With PET-MAD-S 1.6 (machine-learned potential), we obtain for CaIr2GaSi (P4/nmm) a bulk modulus of 144 GPa. Calculations on triclinic RbGaF3 (#2) with HSEsol yield a computed smallest direct gap of 6.508 eV. Calculations on HfZrAu10Ag4 (Cmmm) with MS1 (remark: doubtful: it includes the strain energy of another functional's geometry) yield an energy of mixing from ZrAu5Ag2 and HfAu5Ag2 in the I4/mmm structure of 0.248 meV/atom. With DFT (LDA), we obtain for tetragonal Zr2CoNiBi2 (#115) (remark: doubtful) an energy of mixing from ZrNiBi and ZrCoBi in the F-43m structure of -1.396 meV/atom. Calculations on tetragonal In2Ga3As3Sb2 (#119) with DFT (r2SCAN) yield a lattice constant a of 4.269 Å and a lattice constant c of 30.14 Å. Calculations on rhombohedral FeCo2Ni (#160) with SOGGA (remark: doubtful: it includes the strain energy of another functional's geometry) yield a formation energy of 0.03 eV/atom. With hybrid DFT (HSE06), we obtain for the (110) surface of IrRhNi2Al4 (P4/mmm) (6.2 Å film) (remark: doubtful) a density of states within about 0.2 eV of the Fermi level of 0.347 states/eV per atom. With hybrid DFT (HSE06), we obtain for As substituting for Au in B11 TiAu (P4/nmm) (1 in 16) a substitution energy of -0.07 eV.